Calculated properties

Ti12NbSn3 (space group Pmmm) was studied in r²SCAN, where its Ti 3d PDOS at EF (states/eV/Ti atom) equals 1.07, its Nb 4d PDOS at EF (states/eV/Nb atom) equals 0.61, its Sn 5s PDOS at EF (states/eV/Sn atom) equals 0.015 and its Sn 5p PDOS at EF (states/eV/Sn atom) equals 0.17.
Within r²SCAN, Y2ScPd3 (space group P-3m1) is found to have an Y 4d PDOS at EF (states/eV/Y atom) of 0.68, a Sc 3d PDOS at EF (states/eV/Sc atom) of 0.73 and a Pd 4d PDOS at EF (states/eV/Pd atom) of 0.18.
Mn12SiP3 (space group P1) was studied in r²SCAN, where its Mn 3d PDOS at EF (states/eV/Mn atom) equals 0.64, its Si 3p PDOS at EF (states/eV/Si atom) equals 0.34 and its P 3p PDOS at EF (states/eV/P atom) equals 0.18.
LiPt2CdH (space group P4/mmm) was studied in r²SCAN, where its Pt 5d PDOS at EF (states/eV/Pt atom) equals 0.21, its Cd 4d PDOS at EF (states/eV/Cd atom) equals 0.009 and its H 1s PDOS at EF (states/eV/H atom) equals 0.049.
Within r²SCAN, monoclinic Cu6Sn5 is found to have a Cu 3d PDOS at EF (states/eV/Cu atom) of 0.093, a Sn 5s PDOS at EF (states/eV/Sn atom) of 0.10 and a Sn 5p PDOS at EF (states/eV/Sn atom) of 0.37.
Within r²SCAN, La4ZnC (space group C2/c) is found to have a La 5d PDOS at EF (states/eV/La atom) of 0.93, a La 4f PDOS at EF (states/eV/La atom) of 0.088, a Zn 3d PDOS at EF (states/eV/Zn atom) of 0.011 and a C 2p PDOS at EF (states/eV/C atom) of 0.21.
Within r2SCAN+rVV10, AgBiMgTe3 (space group P21/m) is found to have an Ag 4d PDOS at EF (states/eV/Ag atom) of 0.011, a Bi 6s PDOS at EF (states/eV/Bi atom) of 0.00, a Bi 6p PDOS at EF (states/eV/Bi atom) of 0.009, a Te 5s PDOS at EF (states/eV/Te atom) of 0.00 and a Te 5p PDOS at EF (states/eV/Te atom) of 0.014.
Ni2Rh (space group Immm) was studied in r²SCAN, where its Ni 3d PDOS at EF (states/eV/Ni atom) equals 0.71 and its Rh 4d PDOS at EF (states/eV/Rh atom) equals 0.63.
Within r²SCAN, Sc3ZnN (space group Cmmm) is found to have a Sc 3d PDOS at EF (states/eV/Sc atom) of 0.54, a Zn 3d PDOS at EF (states/eV/Zn atom) of 0.008 and a N 2p PDOS at EF (states/eV/N atom) of 0.016.
Within r²SCAN, PtGa2Al6 (space group Immm) is found to have a Pt 5d PDOS at EF (states/eV/Pt atom) of 0.12, a Ga 4s PDOS at EF (states/eV/Ga atom) of 0.021, a Ga 4p PDOS at EF (states/eV/Ga atom) of 0.18 and an Al 3p PDOS at EF (states/eV/Al atom) of 0.14.
Within r²SCAN, Sr6Pd3Zn (space group P21/m) is found to have a Sr 4d PDOS at EF (states/eV/Sr atom) of 0.51, a Pd 4d PDOS at EF (states/eV/Pd atom) of 0.074 and a Zn 3d PDOS at EF (states/eV/Zn atom) of 0.004.
TiPd9Te2 (space group P4/mmm) was studied in r²SCAN, where its Ti 3d PDOS at EF (states/eV/Ti atom) equals 0.79, its Pd 4d PDOS at EF (states/eV/Pd atom) equals 0.51, its Te 5s PDOS at EF (states/eV/Te atom) equals 0.052 and its Te 5p PDOS at EF (states/eV/Te atom) equals 0.93.